[r²SCAN] diffusion of the interstitial O along the coincidence interface of Si-terminated CoSi2(111) with Ta-terminated WC-type TaN(0001), periodic interface cell with 7:12 surface cells, 10.9° between the lattices, TaN strain -2.2% × -2.2% (remark: this method missed its lab check; an idealized interface): segregation energy of the defect from the CoSi2 lattice interior (negative = trapped at the boundary) = -1.56 eV